Simulation summary

Sr2Au2Zn3Si3 (C2) | vdW-DF | ΔH_f -0.4 eV atom⁻¹
MgNbOsGa (F-43m) | LAK | ΔH_f -0.3 eV atom⁻¹
NbPd2 (I4/mmm) | hybrid DFT (HSE06) (remark: doubtful: it includes the strain energy of another functional's geometry) | ΔH_f -0.5 eV atom⁻¹
Sr2AuAs (Fm-3m) | r2SCAN+D3(BJ) | ΔH_f -1.1 eV atom⁻¹
RbKPtC2 (P3m1) | DFT-PBEsol | ΔH_f 0.0 eV atom⁻¹
AgAl2O3I (Cm) | hybrid DFT (HSE06) | ΔH_f -1.9 eV atom⁻¹
ZnV2N4 (Fd-3m) | r2SCAN+D3(BJ)-ATM | ΔH_f -0.6 eV atom⁻¹
SrPb5Si2Cl4 (C2/m) | PET-MAD-S 1.6 (machine-learned potential) | ΔH_f -0.8 eV atom⁻¹
Zn2SiGeSe6 (R3) | rVV10 | ΔH_f -0.3 eV atom⁻¹
Mg2HfZrAu4 (P4/mmm) | PET-MAD-S 1.6 (machine-learned potential) | ΔH_f -0.6 eV atom⁻¹
Ga3Al2N3Sb2 (R3m) | DFT (LDA) (remark: doubtful: it includes the strain energy of another functional's geometry) | ΔH_f -0.5 eV atom⁻¹
Sr2CaI6 (P-62m) | DFT (r2SCAN) | ΔH_f -2.0 eV atom⁻¹
Rb4SnPbAs4 (I222) | AM05 (remark: doubtful: it includes the strain energy of another functional's geometry) | ΔH_f -0.3 eV atom⁻¹
InGa2As3 (Pmm2) | AM05 (remark: doubtful: it includes the strain energy of another functional's geometry) | ΔH_f -0.3 eV atom⁻¹
MgHf2C (R3m) | hybrid DFT (HSE06) (remark: doubtful: it includes the strain energy of another functional's geometry) | ΔH_f -0.5 eV atom⁻¹
GeSnO4 (Cc) | r2SCAN+D3(BJ) | ΔH_f -1.6 eV atom⁻¹